Computed values

reaction Ti(C2H5)CpCl2* → TiCpCl2* + C2H5* on Al-terminated γ-TiAl(110) by RPBE//rev-vdW-DF2 (remark: may include the slab's own magnetism; the program warned about an electronic state; the barrier may be far too high, as the path may not begin at the reactant's lowest pose) => activation barrier from the adsorbed reactant 0.92 eV
reaction Rh(acac)* → Rh* + acac* on Rh(211), acac: acetylacetonate by r2SCAN+rVV10//rev-vdW-DF2 (remark: the same calculation in rev-vdW-DF2 missed its lab check; the slab's lower magnetic state isn't used) => activation barrier from the adsorbed reactant 0.55 eV